Compound; Symmetry; System; Method; Remark; Result
Pt(MeCp)Me3 adsorbed on bare Si(100), with buckled dimers (p(2×2)); -; coverage 0.85 per nm², reacted: split into PtC8H13 (on Si) and CH3 (on Si), 4 Pt-C bonds opened; r²SCAN+rVV10; "this method missed its lab check; other products may be lower"; reactive adsorption energy from the gas (negative if exothermic) -4.26 eV
Ta4N3; I4/mmm; vacancy-mediated Al diffusion, ordered compound, not a random alloy, X_Ta–V_Ta pair (X = migrating atom); r²SCAN; this method missed its lab check; activation energy of diffusion at a fixed vacancy concentration 3.88 eV